at 0 K, r²SCAN predicts that SrSmAlO$_4$ in #107 has a maximum r$_{ij}$^S of 4.40 pm/V, a largest clamped electro-optic figure of merit n³r/ε with ε along the field of 2.07 pm/V and a clamped Pockels figure of merit n³r maximised over direction of 35.0 pm/V.
perturbation theory (r²SCAN) predicts that PdSeS in P212121 has a high-frequency dielectric constant ε$_∞$ used in the AMSET calculation of 13.2.